compound & case & theory & remark & ΔE vs. bulk WZ (P63mc) + free H2O at 0 K [meV per cation] & energy of the bulk phase the film was cut from, relative to bulk wurtzite (P63mc) [meV per cation] \\
\hline
free-standing (110) slab of zinc blende (F-43m) GaN, 10 cation layers thick & 3 H2O adsorbed per side per 57 Å², (2×2) surface unit cell, indices of the 4.5 × 4.5 × 4.5 Å bulk cell & one-shot HSE06 on r²SCAN+rVV10 orbitals and geometries & not checked against measurements & 24.0 & 17.9 \\
free-standing rs-AlN(110) (bulk space group Fm-3m, thickness of 10 cation layers) & 2×2 supercell, 2 H2O adsorbed on each surface per 46 Å² cell & one-shot HSE06 on r²SCAN+rVV10 orbitals and geometries & not checked against measurements & 375.6 & 314.4 \\